Calculated properties

| Formula | System | Functional | Remark | ΔE$_{diss}$(0 K) [eV] |
|---|---|---|---|---|
| gas-phase dissociation SnCl3(OtBu)⁻ → SnCl2(OtBu)⁻ + Cl | - | ωB97M-V//ωB97X-D3(BJ) | not checked against measurements | 1.98 |
| gas-phase reaction GaH$_2$Cl⁻ → GaHCl⁻ + H | - | ωB97M-V//ωB97X-D3(BJ) | not checked against measurements | 2.01 |
| gas-phase dissociation phenol⁺ → C6H5O (SMILES Oc1[c]cccc1) + H⁺ | - | ωB97M-V//ωB97X-D3(BJ) | not checked against measurements | 9.96 |
| gas-phase dissociation CHF2CHF2⁻ (in loosely held pieces) → CHF2⁻ + CHF2 | parent molecule: 1,1,2,2-tetrafluoroethane | ωB97M-V//ωB97X-D3(BJ) | not checked against measurements; the ion is at best metastable | 2.76 |
| the gas-phase dissociation GaClBr⁺ → GaCl⁺ + Br | - | ωB97M-V//ωB97X-D3(BJ) | not checked against measurements | 3.32 |
| gas-phase dissociation C2F5CN⁺ (much stretched) → C2F5⁺ + CN | parent molecule: pentafluoropropionitrile | ωB97M-V//ωB97X-D3(BJ) | not checked against measurements; DFT may falsely share the charge between the ion's pieces | 1.86 |
| gas-phase dissociation [(AlI3)2]⁻ (rearranged) → AlI3⁻ + AlI3 | - | ωB97M-V//ωB97X-D3(BJ) | not checked against measurements | 1.50 |
| gas-phase fragmentation of RhOF$_2$⁺ to O⁺ and neutral RhF$_2$ | - | ωB97M-V//ωB97X-D3(BJ) | not checked against measurements; a ground state's spin is unsure | 5.09 |
| gas-phase dissociation CoCp(CO)⁻ → CoCp⁻ + CO | - | ωB97M-V//ωB97X-D3(BJ) | not checked against measurements; spin-contaminated; a structure keeps a stray imaginary mode | 1.92 |
| C$_3$F$_6$⁺ → C$_2$F$_3$⁺ + CF$_3$ (gas phase) | parent molecule: hexafluoropropene | ωB97M-V//ωB97X-D3(BJ) | not checked against measurements; a ground state's spin is unsure | 4.36 |
| dissociation of Al(SiH$_3$)Cl$_2$⁻ into Al(SiH$_3$)Cl and Cl⁻ in the gas phase | - | ωB97M-V//ωB97X-D3(BJ) | not checked against measurements | 2.57 |
| the gas-phase dissociation SnFI⁺ → SnF + I⁺ | - | ωB97M-V//ωB97X-D3(BJ) | not checked against measurements | 3.90 |
| gas-phase dissociation HfCp(OMe)2⁻ → Hf(OMe)2 + Cp⁻ | - | ωB97M-V//ωB97X-D3(BJ) | not checked against measurements; more diffuse functions might bind the anion more; the ion is at best metastable | 2.29 |
| gas-phase dissociation MoCpCl2⁻ → MoCpCl + Cl⁻ | - | ωB97M-V//ωB97X-D3(BJ) | not checked against measurements | 2.10 |
| gas-phase dissociation InMe2(NH3)⁻ (in loosely held pieces) → InMe(NH3) + CH3⁻ | - | ωB97M-V//ωB97X-D3(BJ) | not checked against measurements | 2.15 |
| gas-phase dissociation HfCl(NMe2)3⁻ → Hf(NMe2)3 + Cl⁻ | - | ωB97M-V//ωB97X-D3(BJ) | not checked against measurements; the ion is at best metastable; a dipole-bound anion wouldn't show in this basis | 1.72 |
| gas-phase dissociation SiCl2(NEtMe)⁻ → SiCl(NEtMe) + Cl⁻ | - | ωB97M-V//ωB97X-D3(BJ) | not checked against measurements | 1.40 |
| reaction BH(NH$_2$)$_2$⁺(g) → B(NH$_2$)$_2$⁺(g) + H(g) | - | ωB97M-V//ωB97X-D3(BJ) | not checked against measurements | 0.93 |
| gas-phase dissociation AlMe2(nBu)⁺ → AlMe2⁺ + nBu | - | ωB97M-V//ωB97X-D3(BJ) | not checked against measurements | 1.32 |
| gas-phase reaction MoSCl$_4$⁻ → MoSCl$_3$⁻ + Cl | - | ωB97M-V//ωB97X-D3(BJ) | not checked against measurements; unsure, as CCSD(T) disagrees | 3.00 |
| the gas-phase dissociation SnCl4(NH3)⁺ → SnCl4 + NH3⁺ | - | ωB97M-V//ωB97X-D3(BJ) | not checked against measurements | 0.71 |
| gas-phase reaction FeBr$_2$(CO)⁻ → FeBr(CO)⁻ + Br | - | ωB97M-V//ωB97X-D3(BJ) | not checked against measurements; spin-contaminated | 4.03 |
| the gas-phase dissociation CrO2HEt⁻ (rearranged) → Cr(O)HEt⁻ + O | - | ωB97M-V//ωB97X-D3(BJ) | not checked against measurements; unsure, as CCSD(T) disagrees; the double hybrid and the other functionals disagree | 5.77 |
| gas-phase reaction TiF$_2$⁻ → TiF⁻ + F | - | ωB97M-V//ωB97X-D3(BJ) | not checked against measurements | 6.50 |